{"formula": "monoclinic HfO2", "case": "interstitial iridium (Ir_i), spin magnetic moments of 1 and 0 μB in charge states 0 and -1, respectively, metastable in charge state -1", "xc": "r2SCAN", "remark": "one charge is never the lowest (negative U); the host also self-traps holes; from an extrapolated curve; such barriers missed their lab check, and real ones can be far lower", "hole capture barrier E_b (classical, CCD, initial charge state q = -1) [eV]": 1.18}
{"formula": "[Hf(HO2)(OH)3(H2O)2](aq)", "case": "distorted pentagonal bipyramidal, singlet, ligand bound by 1 O and 1 OH, protonated at coordinated O; ligand, in any protonation state: peroxide", "xc": "ωB97M-V/SMD//B3LYP-D4 with no outer waters", "E_HOMO [eV]": -10.283, "lowest unoccupied MO energy (orbital may be spatially diffuse) [eV]": 0.624, "ΔG_solv (implicit solvent) [kJ/mol]": -206.6, "net dipole moment [D]": 14.57}
{"formula": "amorphous SiO2 with 4.1 OH per nm²", "case": "reaction O-H* + Ru(dmpd)2 → O-Ru(dmpd)* + Hdmpd (Ru(dmpd)2 = bis(2,4-dimethylpentadienyl)ruthenium), 1.45 nm² cell, gas at 10 Pa", "xc": "transition-state theory on ωB97M-V//r2SCAN+rVV10", "remark": "not checked against measurements; one patch of a glass that a learned potential made; the slab has a lower form", "Arrhenius activation energy for product desorption into the gas phase at 250 °C [eV]": 1.43, "log10 of the first-order rate constant for desorption of the gaseous product in s⁻¹ at 250 °C": 5.9}
{"formula": "β-Si3N4(0001) slab terminated by 6.0 NH2 and 6.0 NH per square nanometer of surface", "case": "C atom (in C3H12HfN3; bonded to 2 H, N and C) of the adsorbed product of the step N-Hf(NH2)(NEtMe)2* + NH3 → N-Hf(NH2)2(NEtMe)* + HNEtMe (earlier: Hf(NEtMe)4 binds at N-H and loses NEtMe as HNEtMe, then NH3 replaces the grafted group's NEtMe with NH2, releasing HNEtMe), at a coverage of 0.67/nm²", "xc": "r2SCAN on r2SCAN+rVV10 geometries", "remark": "the product may have lower forms", "ground-state partial charge on C from Bader analysis [e]": 0.41, "Bader charge on C in the core-hole state, including the charge of the hole [e]": -0.74, "increase in the adsorbate's Bader electron population with the core hole (an overestimate of the charge transfer)": 0.12}
{"formula": "gas-phase electron-impact dissociative ionization TaClBr + e⁻ → Cl⁺ + TaBr + 2e⁻", "xc": "B2GP-PLYP-D3(BJ)//ωB97X-D3(BJ)", "remark": "not checked against measurements; includes a large, rough spin-orbit shift; a ground state's spin is unsure; spin-contaminated", "thermodynamic threshold (T = 0 K) [eV]": 18.07}
{"formula": "antipolar Pbca HfO2 co-doped with 6.25% Ta on the cation sublattice and 3.12% N on the anion sublattice", "case": "fully relaxed, single Hf30Ta2O62N2 SQS", "xc": "HSE06 on r2SCAN+rVV10 geometries", "remark": "not checked against measurements", "computed band gap E_g (counting any defect levels) [eV]": 5.0}
{"formula": "Zr3Al", "sg": "Pm-3m, cubic", "case": "grain-boundary-free, perfectly rough surfaces (p = 0), orientationally averaged", "xc": "RPBE + a Boltzmann size-effect model", "remark": "not checked against measurements; its bulk resistivity comes from a calculation that missed its lab check", "thin-film resistivity at 295 K and 5 nm thickness [μΩ-cm]": 49.1, "thin-film resistivity at 295 K and 10 nm thickness [μΩ-cm]": 41.6, "thin-film resistivity at 295 K and 20 nm thickness [μΩ-cm]": 37.9, "thin-film resistivity at 295 K and 50 nm thickness [μΩ-cm]": 35.9}
{"formula": "O interstitial at the asymmetric Σ75 (3 -4 0)/(2 -11 10) grain boundary in fcc Rh (misorientation 52.2°)", "case": "number 1 of 164 candidate sites, most stable first, ranked by a machine-learned force field, solute areal density 0.92 nm⁻²", "xc": "LAK + Landauer transport", "remark": "the same calculation in r2SCAN missed its lab check on pure metals' clean boundaries", "excess specific resistance relative to the clean boundary [fΩ m²]": 0.015, "AR [fΩ m²]": 0.418, "mean probability of electron backscattering into the (3 -4 0) grain for incidence from that grain [%]": 49.7, "mean probability of electron backscattering into the (2 -11 10) grain for incidence from that grain [%]": 49.2, "ballistic Landauer conductance per unit area [×10¹⁵ S/m²]": 1.184}
{"formula": "the Σ33 (554)[1-10] symmetric tilt grain boundary in bcc Ta", "xc": "r2SCAN", "remark": "not checked against measurements", "work of separation relative to the crystal's relaxed free surfaces [J m⁻²]": 4.38, "Griffith work of fracture of the perfect crystal on the boundary planes [J m⁻²]": 5.89}
{"formula": "the gas-phase dissociation Ga(OH)2⁻ → Ga(OH) + OH⁻", "xc": "ωB97M-V//ωB97X-D3(BJ)", "remark": "not checked against measurements", "dissociation energy at 0 K [eV]": 2.44}
{"formula": "the reaction CH3CH2CH2C* → CH3CH2CHC* + H* on Ru/Si-terminated CsCl-type RuSi(110)", "xc": "r2SCAN+rVV10//rev-vdW-DF2", "remark": "the same calculation in rev-vdW-DF2 missed its lab check", "activation energy (E_a) relative to the adsorbed reactant state [eV]": 0.28}
{"formula": "gaseous WBr2", "case": "name: tungsten dibromide", "xc": "ωB97M-V//ωB97X-D3(BJ)", "E(triplet) − E(quintet) [eV]": 0.17}
{"formula": "gas-phase reaction Ti(NEtMe)(OMe)3 → TiH(OMe)3 + MeN=CHMe", "xc": "ωB97M-V//PBE0-D3(BJ)", "remark": "not checked against measurements", "ΔH‡_298K for a single step [kJ/mol]": 170.4, "single-step Gibbs free energy barrier at 298 K and 1 bar [kJ/mol]": 177, "single-step Gibbs free energy barrier at 500 K and 1 bar [kJ/mol]": 180, "single-step Gibbs free energy barrier at 700 K and 1 bar [kJ/mol]": 181}
{"formula": "CaPd5", "sg": "P6/mmm, hexagonal", "case": "(11-20) single crystal, in-plane transport perpendicular to [0001], fully diffuse surface scattering (p = 0)", "xc": "r2SCAN + a Boltzmann size-effect model", "remark": "not checked against measurements; its bulk resistivity comes from a calculation that missed its lab check", "thin-film resistivity at 295 K and 5 nm thickness [μΩ-cm]": 34.8, "thin-film resistivity at 295 K and 10 nm thickness [μΩ-cm]": 28.3, "thin-film resistivity at 295 K and 20 nm thickness [μΩ-cm]": 25.0}
{"formula": "ZnO (bulk)", "sg": "P63mc", "case": "etch reaction ZnO(s) + 2 HCl(g) + 2 THF(g) → ZnCl2(THF)2(g) + H2O(g)", "xc": "RPBE//r2SCAN+rVV10", "remark": "only r2SCAN+rVV10 has a lab check's verdict", "net reaction energy per atom removed [eV]": -1.38}
{"formula": "diamond-cubic Ge", "case": "zirconium substitutional (ZrGe), global-minimum configuration found for each charge state", "xc": "DD-r2SCAN", "algebraically smallest eigenvalue of P_ij, the elastic dipole tensor, in the 0 charge state (positive if the crystal expands) [eV]": -7.1, "median of the three elastic dipole tensor eigenvalues for the defect with charge 0 (positive when the crystal tends to expand) [eV]": 7.9, "highest principal component of the elastic dipole tensor, P_max (charge state 0, positive for expansion of the host) [eV]": 7.9}